| Compound | Space group | Theory | Result |
|---|---|---|---|
| alpha-ZnMoO$_{4}$ | - | HSE06, of the electrons alone, at long wavelengths | birefringence 0.054; refractive index 1.802 |
| Ho$_{4}$AsS$_{3}$ | Pm$\bar{3}$m | DFT (r2SCAN) | energy of formation -2.17 eV/atom |
| CrTi4N5 | I4/m | DFT (r2SCAN) | net moment 0.00 μB/atom |
| NaLa5Te8 | I-4 | hybrid DFT (HSE06) | calculated band gap 1.75 eV |